Formula, Space group, Case, Theory, Remark, Result
tetragonal Zr2TiMoN4, I-4m2, +2% biaxial strain in the (001) plane, LDA, -, density of states within about 0.2 eV of the Fermi level 0.583 states/eV per atom
YIr2Si2, I4/mmm, -, WC, -, density of states within about 0.2 eV of the Fermi level 0.337 states/eV per atom
monoclinic ordered Zr0.5Ti0.5SSe, Pm, "+2.4% biaxial strain in the (100) plane, other dimensions held", LDA, -, density of states within about 0.2 eV of the Fermi level 0.108 states/eV per atom
Mn3S2Se, I-4m2, -3.6% biaxial strain in the (001) plane, LDA, not the ground state, density of states within about 0.2 eV of the Fermi level 0.261 states/eV per atom; spin polarisation near the Fermi level -29.50 %; largest spin moment on one atom 4.778 μB
monoclinic Fe2CoNiB4, Pm, +2% biaxial strain in the (001) plane, PBE, -, "density of states within about 0.2 eV of the Fermi level 0.515 states/eV per atom; spin polarisation near the Fermi level -62.68 %; largest spin moment on one atom 0.721 μB; energy relative to the unstrained cell 7.581 meV/atom; mean in-plane stress, positive in tension 7.395 GPa"
rhombohedral TaTiC2, R-3m, -, PW91, -, density of states within about 0.2 eV of the Fermi level 0.304 states/eV per atom; mean Fermi velocity 6.598 10⁵ m/s
cubic AuZn, Fd-3m, on the lattice of LiZn, r2SCAN, -, density of states within about 0.2 eV of the Fermi level 0.212 states/eV per atom; mean Fermi velocity 15.62 10⁵ m/s
RuNiGaAl, P4mm, -3% biaxial strain in the (001) plane, LDA, -, "density of states within about 0.2 eV of the Fermi level 0.365 states/eV per atom; mean Fermi velocity 5.304 10⁵ m/s; energy relative to the unstrained cell 24.16 meV/atom; mean in-plane stress, positive in tension -10.18 GPa"
Bi-I, -, -1% biaxial strain in the (0001) plane, PBEsol, -, "density of states within about 0.2 eV of the Fermi level 0.105 states/eV per atom; energy relative to the unstrained cell 1.636 meV/atom; mean in-plane stress, positive in tension -0.755 GPa"
TaMoSe4, -, two-dimensional (2D) nanosheet, rev-vdW-DF2, -, density of states within about 0.2 eV of the Fermi level 0.588 states/eV per atom
orthorhombic FeNbO4, Cmmm, -, PBEsol, not the ground state; doubtful, density of states within about 0.2 eV of the Fermi level 0.169 states/eV per atom; spin polarisation near the Fermi level -30.64 %
orthorhombic Mn3Ni3Ge2, Amm2, -, vdW-DF-cx, -, density of states within about 0.2 eV of the Fermi level 1.000 states/eV per atom; spin polarisation near the Fermi level -9.20 %; largest spin moment on one atom 2.124 μB
MoVS2Te2, P3m1, -1.5% uniaxial strain along [1-100], PBE+D3(BJ), -, "density of states within about 0.2 eV of the Fermi level 0.284 states/eV per atom; spin polarisation near the Fermi level -54.08 %; largest spin moment on one atom 0.587 μB; energy relative to the unstrained cell 2.119 meV/atom; uniaxial stress, positive in tension -2.294 GPa"
rhombohedral MgGa2P2, R-3m, -, LDA, -, density of states within about 0.2 eV of the Fermi level 0.074 states/eV per atom
rhombohedral Si2CGe, R3m, +0.5% biaxial strain in the (0001) plane, GFN1-xTB (tight binding), -, density of states within about 0.2 eV of the Fermi level 0.110 states/eV per atom
beta-MoGe2, I4/mmm, -, PBE, -, density of states within about 0.2 eV of the Fermi level 0.255 states/eV per atom; mean Fermi velocity 3.863 10⁵ m/s